Computed values

With r²SCAN + T-matrix, we obtain for an interstitial Ni atom in beta-Ga2O3 (charge state +2, 2 unpaired electrons) (remark: not checked against measurements; the defect's scattering is probably a little low; a charged defect's resonance can depend on the cell's size; leaves out scattering by the defect's spin or reorientation) a lowest resonant phonon-scattering frequency, sharp or broad, from the scattering phase shifts of 2.7 THz.
With PBEsol (partly with r²SCAN force constants) + T-matrix, we obtain for a Gd atom occupying a Ga lattice site in GaN (neutral charge state) (remark: not checked against measurements; from a small supercell, whose images affect the defect strongly) a lowest resonant phonon-scattering frequency, sharp or broad, from the scattering phase shifts of 2.5 THz.
With r²SCAN + T-matrix, we obtain for Pd on Si's site in 4H-SiC (P63mc) (4H polytype, hexagonal (h) Si site, charge -1, 3 unpaired electrons) (remark: not checked against measurements; the defect's scattering is probably a little low; a charged defect's resonance can depend on the cell's size; leaves out scattering by the defect's spin or reorientation) a lowest resonant phonon-scattering frequency, sharp or broad, from the scattering phase shifts of 4.0 THz.
Calculations on a S atom occupying an O lattice site in α-Al2O3 (#167) (relaxed off-site S, interstitial–vacancy-like configuration, defect charge +4) with PBEsol (partly with r²SCAN force constants) + T-matrix (remark: not checked against measurements; the defect's scattering is probably a little low; a charged defect's resonance can depend on the cell's size) yield a lowest resonant phonon-scattering frequency, sharp or broad, from the scattering phase shifts of 3.5 THz.